First-principles data

DFT-PBEsol run on Ag-Ga compound Ag3Ga2 (space group #148) finished: formation energy = 0.0 eV atom⁻¹
PET-MAD-S 1.6 (machine-learned potential) run on Sc3Ti5N8 (space group R-3m) finished: G_VRH = 167.5 GPa, Young's modulus (Voigt–Reuss–Hill average) = 408.6 GPa, elastic modulus C11 = 458.4 GPa, elastic modulus C12 = 125.4 GPa, elastic modulus C13 = 145.2 GPa, elastic modulus C33 = 440.0 GPa